clean NiAl(110), C atom (bonded to 3 H and N; one of 4 alike) of intact adsorbed SiMe2(NMe2)2, adsorption density 1.08 nm⁻² by PBEsol ΔSCF on r2SCAN+rVV10 geometries (remark: not checked against measurements; the hole is probably overscreened in this small cell) → E_B(C 1s) + Φ(adsorbate-free surface) − E_B(C 1s, C bonded to 3 H and N in SiMe2(NMe2)2 gas) -0.16 eV